First-principles data

MACE-MPA-0 (machine-learned potential) gives YCoIn₅ in P4/mmm a formation energy of -0.3 eV per atom.

DFT (PBEsol) gives MnPd2O6 in P-31m (remark: doubtful: it includes the strain energy of another functional's geometry) a formation energy of -0.9 eV per atom.

MACE-MPA-0 (machine-learned potential) predicts that MgMnNi4Au2N2 in I4/mmm (remark: not the ground state) has a formation energy of -0.2 eV per atom.

HSE06 hybrid DFT gives InGa₅N₄As₂ in P1 a formation energy of -0.2 eV per atom.

DFT-LDA gives HgTeSeS in C2/m (remark: doubtful: it includes the strain energy of another functional's geometry) a formation energy of -0.1 eV per atom.

WC gives rubidium hexafluoroiridate(V) in R3̄m a formation energy of -1.9 eV per atom.

DFT (PBEsol) gives Y₂InAlN₄ in P3m1 a formation energy of -1.1 eV per atom.

HSE06 hybrid DFT predicts that LaAuO₃ in R3̄c has a formation energy of -1.5 eV per atom.

In the lab, CuInTe2 (I-42d) shows a formation enthalpy of -107.1 kJ/mol, or -0.2775 eV/atom. r2SCAN meta-GGA predicts that CuAu-type copper indium telluride has a formation energy of -0.4 eV per atom.

r2SCAN meta-GGA gives Rb₅NaS₂Te in P4/mmm a formation energy of -1.1 eV per atom.

DFT-LDA predicts that RbBa₂TaO₅ in Immm (remark: doubtful: it includes the strain energy of another functional's geometry) has a formation energy of -3.0 eV per atom.

DFT (PBEsol) predicts that TiMo₂Si₆ in C222 has a formation energy of -0.6 eV per atom.

DFT (PBEsol) predicts that Mg₂ZnCd₂O₅ in Imm2 has a formation energy of -1.7 eV per atom.

PET-OMat-S (machine-learned potential) predicts that SrNi₂Cu₃ in P6/mmm has a formation energy of -0.1 eV per atom.

TPSS gives Pb₆S₂Te₃Se in Amm2 (remark: doubtful: it includes the strain energy of another functional's geometry) a formation energy of -0.4 eV per atom.

N12 predicts that In₃Ga₃P₄Sb₂ in P3m1 has a formation energy of -0.1 eV per atom.

HSE06 hybrid DFT predicts that TaVCu₆Zn₄ in I4/mmm has a formation energy of 0.0 eV per atom.

TM gives Rh2CuGa in Fm-3m a formation energy of -0.4 eV per atom.

SevenNet-0 (machine-learned potential) gives HfNbN₂ in P3̄m1 a formation energy of -1.4 eV per atom.

DFT-LDA gives Ta2W2Ir in I4/mmm a formation energy of -0.2 eV per atom.

HSE06 hybrid DFT predicts that SrGe₂BrCl₅ in Cm (remark: doubtful: it includes the strain energy of another functional's geometry) has a formation energy of -1.3 eV per atom.

r2SCAN meta-GGA gives Cu₅InSb in P4/mmm a formation energy of 0.1 eV per atom.

optB86b-vdW gives HfPt₂Se₅Te in Cm (remark: doubtful: it includes the strain energy of another functional's geometry) a formation energy of -0.6 eV per atom.

MACE-MPA-0 (machine-learned potential) predicts that ordered Ge₀.₃₇₅Si₀.₆₂₅ in R3m has a formation energy of 0.0 eV per atom.

optPBE-vdW gives Sn2Ge4SiC in Fmm2 a formation energy of 0.3 eV per atom.

HSE06 hybrid DFT gives HfCuGe in P-6m2 a formation energy of -0.5 eV per atom.

r2SCAN meta-GGA gives γ-YDS a formation energy of -3.5 eV per atom.

BEEF-vdW gives ordered Ta₂.₅Nb₁.₅Pt in Amm2 a formation energy of -0.2 eV per atom.

DFT (PBEsol) predicts that Ti₅W in P1̄ has a formation energy of 0.0 eV per atom.

optPBE-vdW predicts that Cd4Zn4S5Se3 in R3m (remark: doubtful: it includes the strain energy of another functional's geometry) has a formation energy of -0.7 eV per atom.

DFT (PBEsol) predicts that ordered Cs₀.₇₅K₀.₂₅H in Pm3̄m has a formation energy of -0.2 eV per atom.

optPBE-vdW gives Ba₃SnO in Imma a formation energy of -1.6 eV per atom.